First-principles data

compound; space group; case; theory; remark; result
Cd4SSe2Te; R3m; -1% biaxial strain in the (10-10) plane; MACE-MPA-0 (machine-learned potential); -; "strain energy 1.137 meV per atom; average in-plane normal stress (+ tensile, − compressive) -0.594 GPa"
GaAl2As3; P3m1; (11-20) plane strained biaxially by +2.4%, remaining dimensions unchanged; PBEsol; -; "strain energy 13.50 meV per atom; average in-plane normal stress (+ tensile, − compressive) 3.768 GPa"
bismuthinite (Bi2S3); Pnma; under uniaxial strain of -2.4% in the [001] direction; r2SCAN+D3(BJ); -; "strain energy 2.652 meV per atom; uniaxial stress (+ tensile, − compressive) -1.433 GPa"
WO3; P-42_1m; (100) plane strained biaxially by -1.5%; vdW-DF-C09; doubtful: the cells may differ in a second way, such as a distortion that only some of them made, so their differences needn't come from the stated change; strain energy -7.127 meV per atom
D022 VPt3; I4/mmm; (100) plane strained biaxially by +3%; MEAM (force field); -; "strain energy 28.52 meV per atom; average in-plane normal stress (+ tensile, − compressive) 11.61 GPa"
L12 TiPt3; -; under uniaxial strain of +1% in the [111] direction; PET-OMat-S (machine-learned potential); -; "strain energy 1.547 meV per atom; uniaxial stress (+ tensile, − compressive) 3.203 GPa"
AlSb; P6_3/mmc; (0001) plane strained biaxially by -1%; PBEsol; doubtful; strain energy 0.519 meV per atom
Ga2AlN3; I-4m2; under uniaxial strain of -1.6% in the [110] direction; PET-OMAD-S (machine-learned potential); -; "strain energy 1.424 meV per atom; uniaxial stress (+ tensile, − compressive) -2.562 GPa"
coesite (SiO2); -; (010) plane strained biaxially by -1%; vdW-DF3-opt1; -; "strain energy 1.681 meV per atom; average in-plane normal stress (+ tensile, − compressive) -2.257 GPa"
SrCu2SiS4; I-42m; (001) plane strained biaxially by +3.6%; r²SCAN; -; "strain energy 13.47 meV per atom; average in-plane normal stress (+ tensile, − compressive) 3.178 GPa"
Sr2TeBr2; R-3m; under uniaxial strain of +2.25% in the [0001] direction; MACE-MPA-0+D3(BJ) (machine-learned potential); -; "strain energy 0.417 meV per atom; uniaxial stress (+ tensile, − compressive) 0.152 GPa"
Ga5Al3TeSe7; P3m1; (0001) plane strained biaxially by -2.25%, remaining dimensions unchanged; PET-OMat-S+D3(BJ) (machine-learned potential); -; "strain energy 9.338 meV per atom; average in-plane normal stress (+ tensile, − compressive) -2.771 GPa"
wurtzite ZnO; -; (10-10) plane strained biaxially by +1.2%; LDA; -; "strain energy 2.003 meV per atom; average in-plane normal stress (+ tensile, − compressive) 2.332 GPa"
rock salt InN; Fm-3m; (110) plane strained biaxially by -2.4%; rSCAN; -; "strain energy 18.52 meV per atom; average in-plane normal stress (+ tensile, − compressive) -10.01 GPa"
CdHgSeTe; Pm; +1.6% uniaxial strain along [001]; Stillinger-Weber (force field); -; "strain energy 1.315 meV per atom; uniaxial stress (+ tensile, − compressive) 0.862 GPa"
Si2CN4; Aea2; shear strain of +0.75% between the [001] and [100] directions; MACE-MPA-0 (machine-learned potential); -; "strain energy 0.179 meV per atom; σ_shear 0.556 GPa"
In3NAs2; P3m1; (10-10) plane strained biaxially by +2%, remaining dimensions unchanged; PET-MAD-S 1.6 (machine-learned potential); -; "strain energy 9.446 meV per atom; average in-plane normal stress (+ tensile, − compressive) 3.011 GPa"
NaMgBN2; I-4m2; -2.25% uniaxial strain along [001], other dimensions held; SevenNet-l3i5 (machine-learned potential); -; "strain energy 2.388 meV per atom; uniaxial stress (+ tensile, − compressive) -2.241 GPa"
Al4PAs2Sb; P-42m; uniaxial ε_[110] = +2.4%, ε⊥ = 0; PBEsol; -; "strain energy 5.086 meV per atom; uniaxial stress (+ tensile, − compressive) 2.865 GPa"
NbPtAl2; P4/mmm; +1.5% uniaxial strain along [001]; SevenNet-l3i5 (machine-learned potential); -; "strain energy 0.588 meV per atom; uniaxial stress (+ tensile, − compressive) 0.835 GPa"
BeZnTe2; R3m; (0001) plane strained biaxially by +4.5%, remaining dimensions unchanged; PBEsol; -; "strain energy 36.89 meV per atom; average in-plane normal stress (+ tensile, − compressive) 4.821 GPa"
rock-salt PbSe; Fm-3m; +3.6% shear strain between [001] and [110]; PBEsol; -; "strain energy 2.012 meV per atom; σ_shear 0.632 GPa"
1:2 ordered perovskite Ba3CaTa2O9; -; shear strain of +4.5% between the [1-100] and [11-20] directions; BEEF-vdW; -; "strain energy 7.234 meV per atom; σ_shear 3.382 GPa"
Li2GeSe2Te; Imm2; (001) plane strained biaxially by +3%; PBEsol; -; "strain energy 5.177 meV per atom; average in-plane normal stress (+ tensile, − compressive) 1.081 GPa"
ZrSi2C3; Imm2; -3.6% biaxial strain in the (100) plane; PBEsol; -; "strain energy 46.02 meV per atom; average in-plane normal stress (+ tensile, − compressive) -17.40 GPa"
Ba3SrNb2O9; P-3m1; (0001) plane strained biaxially by +2.4%, remaining dimensions unchanged; PET-OMat-S+D3(BJ) (machine-learned potential); -; "strain energy 13.69 meV per atom; average in-plane normal stress (+ tensile, − compressive) 5.382 GPa"
D03 Fe3Ga; -; shear strain of +6.75% between the [001] and [110] directions; SevenNet-l3i5 (machine-learned potential); -; "strain energy 15.63 meV per atom; σ_shear 6.580 GPa"
ZnHfN2; I-42d; (001) plane strained biaxially by +1.6%; PBEsol; -; "strain energy 2.938 meV per atom; average in-plane normal stress (+ tensile, − compressive) 2.178 GPa"
SrCu2O2; I4_1/amd; under uniaxial strain of -2% in the [001] direction; r2SCAN+D4; -; "strain energy 2.716 meV per atom; uniaxial stress (+ tensile, − compressive) -3.014 GPa"
PdIn2; I4/mcm; (100) plane strained biaxially by +1.6%; MACE-MPA-0 (machine-learned potential); -; "strain energy 2.944 meV per atom; average in-plane normal stress (+ tensile, − compressive) 1.382 GPa"
h-BN; -; under uniaxial strain of -0.5% in the [11-20] direction; LDA; -; "strain energy 0.624 meV per atom; uniaxial stress (+ tensile, − compressive) -4.368 GPa"
wolframite-type ScNbO4; -; under uniaxial strain of +1% in the [001] direction; PBEsol; -; "strain energy 0.727 meV per atom; uniaxial stress (+ tensile, − compressive) 2.039 GPa"